| Compound | Case | Method | Remark | Result |
|---|---|---|---|---|
| interstitial H near the interface of SiO2 on relaxed Si0.25Ge0.75(001) | 5.7 Å into the amorphous SiO2 from interface 2, bonded to 1 O at charge +1, bonded to 1 Si at charge -1, Fermi level at the VBM of Si0.25Ge0.75, against H2 molecules | DFT (r2SCAN) | one site in one model; its depth differs with its charge; not checked against measurements | formation energy, charge state -1 1.60 eV |
| atomic H adsorbed on Ni-terminated δ-Ni2Si(100) (axes b < a < c) precovered with 22.9 Ni per nm² | slab cell with a surface area of 1.05 nm² | r2SCAN+rVV10//rev-vdW-DF2 | the same calculation in rev-vdW-DF2 missed its lab check on clean surfaces; may include the slab's own magnetism | formation energy with H2(g) as the reference state -0.59 eV; weakening of adsorption relative to the clean surface (positive if weaker) -0.25 eV |
| CH3O on Ir(211) at an initial Cp coverage of 1.6 nm⁻² | slab cell with a surface area of 1.82 nm² | r2SCAN+rVV10//rev-vdW-DF2 | the same calculation in rev-vdW-DF2 missed its lab check on clean surfaces | ΔE_form with CH4, H2O and H2 gases as the energy reference 0.35 eV |
| Al(N(CH3)2)Cp adsorbed on Al/Cu-terminated θ-CuAl2(101) | - | r2SCAN+rVV10//rev-vdW-DF2 | the same calculation in rev-vdW-DF2 missed its lab check | formation energy referenced to solid Al and gas-phase CH4, NH3 and H2 6.52 eV |
| C vacancy near the interface of nitrided SiO2 on the polar faces of 4H-SiC | 1.3 Å into the 4H-SiC from interface 1, the Si face, (0001), of 4H-SiC against nitrided SiO2, at a site bonded to 4 Si, Fermi level at the VBM of 4H-SiC, against graphite | DFT (r2SCAN) | one site in one model; the defect moves or rebonds away from this site; not checked against measurements | formation energy, charge state +2 1.44 eV; formation energy, charge state +1 2.61 eV |
| CH2CHCHC on the Si/Ti-terminated C54 TiSi2(131) surface (a < b < c setting) | - | rev-vdW-DF2 | this method missed its lab check | reaction energy of formation from gaseous CH4 and gaseous H2 3.30 eV |
| aluminum on the zinc site near the interface of a-Al2O3 on a-InGaZn4O7 | 2.4 Å into the amorphous InGaZn4O7 from interface 2, at a site bonded to 4 O, Fermi level at the VBM of amorphous InGaZn4O7, against fcc Al and hcp Zn | DFT (r2SCAN) | one site in one model; not checked against measurements | formation energy, charge state +1 -5.18 eV |
| H interstitial near the amorphous Al2O3/monolayer MoS2 interface | 2.4 Å into the amorphous Al2O3 from interface 1, bonded to 1 O at charge +1, bonded to 1 H at charge -1, Fermi level at the VBM of monolayer MoS2, against H2 molecules | r2SCAN+rVV10 | one site in one model; its depth differs with its charge; not checked against measurements | formation energy, charge state +1 -1.76 eV |
| atomic hydrogen adsorbed on the Si-terminated (111) surface of CoSi2 with 5.4 preadsorbed cobalt atoms per nm² | slab cell with a surface area of 1.12 nm² | rev-vdW-DF2 | this method missed its lab check on clean surfaces | formation energy with H2(g) as the reference state -0.25 eV; weakening of adsorption relative to the clean surface (positive if weaker) 0.10 eV |
| interstitially incorporated O2 molecule in amorphous gallium-zinc oxide (Ga:Zn molar ratio of 1:1) | for E_F at the CB minimum and a reservoir of O2 gas, at the edge of a void where it settles at charge 0 as triplet O2 with a 2.33 Å O–Zn bond, the remaining O having zero metal coordination | DFT (r2SCAN) | a learned potential made the glass; not checked against measurements, and a related check on crystals missed; without dispersion; one site in one model | formation energy of the defect in the 0 charge state 0.27 eV; formation energy of the defect in the -1 charge state -0.73 eV |
| vacant O site near the interface of orthorhombic-phase Hf0.5Zr0.5O2(100) on amorphous Al2O3 | 1.3 Å into the amorphous Al2O3 from interface 1, at a site bonded to 3 Al, Fermi level at the VBM of orthorhombic Hf0.5Zr0.5O2, against O2 molecules | DFT (r2SCAN) | one site in one model; not checked against measurements | formation energy, charge state +1 4.11 eV; formation energy, charge state 0 6.76 eV |
| O_i close to the Si(001)–SiO2 boundary | 1.3 Å into the Si from interface 1, bonded to 2 Si at charge 0, Fermi level at the VBM of Si, against O2 molecules | DFT (r2SCAN) | one site in one model; the defect moves or rebonds away from this site; not checked against measurements | formation energy, charge state 0 -4.18 eV |
| SiHCl2 adsorbed on Si-terminated Mo3Si(110) precovered with 8.9 Cl per nm² | slab cell with a surface area of 1.35 nm² | r2SCAN+rVV10//rev-vdW-DF2 | the same calculation in rev-vdW-DF2 missed its lab check on clean surfaces; the layer rearranges into a higher form than its reference, and a lower one may exist | ΔE_form with HCl, SiH4 and H2 gases as the energy reference -0.87 eV; weakening of adsorption relative to the clean surface (positive if weaker) 2.03 eV |
| Zr(CH2) adsorbate on D0₂₃-type ZrAl3(110), Al termination | - | rev-vdW-DF2 | this method missed its lab check | formation energy w.r.t. Zr(s) + CH4(g) + H2(g) 0.88 eV |
| SiH3SiH2 on the Si-terminated tetragonal WSi2(112) surface at an initial F coverage of 16.9 atoms/nm² | slab cell with a surface area of 1.24 nm² | rev-vdW-DF2 | this method missed its lab check on clean surfaces; the surface itself rearranges; the layer rearranges into a lower form than its reference; may include a further rebuilding of the surface | reaction energy of formation from gaseous SiH4 and gaseous H2 0.49 eV; weakening of adsorption relative to the clean surface (positive if weaker) 1.45 eV |
| an N vacancy near the interface of Al2SiO5 on GaN(0001) | 4.1 Å into the GaN from interface 1, the Ga face, (0001), of GaN against Al2SiO5, at a site bonded to 4 Ga, Fermi level at the VBM of GaN, against N2 molecules | hybrid DFT (HSE06) | one site in one model; not checked against measurements | formation energy, charge state +3 0.29 eV; formation energy, charge state +2 0.74 eV; formation energy, charge state +1 1.12 eV; formation energy, charge state 0 4.08 eV; formation energy, charge state -1 7.13 eV |
| interstitial O near the interfaces of the Si(001)/SiO2/Hf0.5Zr0.5O2 stack | 3.3 Å into the amorphous Hf0.5Zr0.5O2 from interface 3, the second interface of SiO2 with Hf0.5Zr0.5O2, bonded to 1 Hf + 2 Zr at charge -2, Fermi level at the VBM of Si, against O2 molecules | DFT (r2SCAN) | one site in one model; includes a wider rearrangement of the stack; the defect moves or rebonds away from this site; not converged with the cell's size; not checked against measurements | formation energy, charge state -2 -3.02 eV |
| atomic H adsorbed on Si-terminated PtSi(011) (axes b < a < c) precovered with 10.1 Si per nm² | 1.58 nm² cell | RPBE//rev-vdW-DF2 | the same calculation in rev-vdW-DF2 missed its lab check on clean surfaces | formation energy with H2(g) as the reference state -0.42 eV; weakening of adsorption relative to the clean surface (positive if weaker) 0.17 eV |
| a-HfO2/a-Al2O3 interface with a nearby oxygen vacancy | 0.9 Å deep in a-HfO2 from interface 1, bonded to 1 Al and 2 Hf, for E_F at the valence band edge of a-HfO2 and O2 molecules as the reservoir | DFT (r2SCAN) | one site in one model; the defect moves or rebonds away from this site; not converged with the cell's size; a lower structure may be missing; not checked against measurements | formation energy, charge state +2 0.11 eV |
| SiHI2 on Ni/Si-terminated NiSi(111) with 8.6 preadsorbed CO per nm² | slab cell with a surface area of 1.16 nm² | RPBE//rev-vdW-DF2 | the same calculation in rev-vdW-DF2 missed its lab check on clean surfaces; the layer rearranges into a higher form than its reference, and a lower one may exist | ΔE_form with HI, SiH4 and H2 gases as the energy reference 0.61 eV |
| interstitial H near the interface of orthorhombic HfO2(100) on amorphous SiO2 | 1.5 Å into the amorphous SiO2 from interface 2, bonded to 1 O at charge +1, bonded to 1 Hf + 1 Si at charge -1, Fermi level at the VBM of orthorhombic HfO2, against H2 molecules | HISS | one site in one model; its depth differs with its charge; not checked against measurements | formation energy, charge state -1 5.32 eV |
| Ga vacancy near the SiO2 interface on both polar faces of Al0.25Ga0.75N | 1.2 Å into the Al0.25Ga0.75N from interface 2, the N face, (000-1), of Al0.25Ga0.75N against SiO2, at a site bonded to 4 N, Fermi level at the VBM of Al0.25Ga0.75N, against α-Ga | HISS | one site in one model; the defect moves or rebonds away from this site; includes a wider rearrangement of the stack; not converged with the cell's size; a hybrid's energy for a metal is a doubtful reference; not checked against measurements | formation energy, charge state +4 -0.10 eV; formation energy, charge state +3 0.47 eV |
| near-interface V_Ge in a SiO2/Si0.75Ge0.25(110) stack (Si0.75Ge0.25 strained to the Si lattice) | 6.5 Å into the Si0.75Ge0.25 from interface 2, site bonded to 1 Ge + 3 Si, E_F at the Si0.75Ge0.25 VBM, vs. Ge | hybrid DFT (HSE06) | one site in one model; includes a wider rearrangement of the stack; not checked against measurements | formation energy, charge state 0 3.29 eV; formation energy, charge state -1 3.80 eV; formation energy, charge state -2 4.58 eV |
| H adatom on Ru(0001) already carrying 4.9 C2H5 species/nm² | slab cell with a surface area of 1.02 nm² | r2SCAN+rVV10//rev-vdW-DF2 | the same calculation in rev-vdW-DF2 missed its lab check on clean surfaces; the layer has a lower arrangement that the search missed; the search may have missed a lower arrangement of the layer | formation energy with H2(g) as the reference state -0.60 eV; weakening of adsorption relative to the clean surface (positive if weaker) 0.13 eV |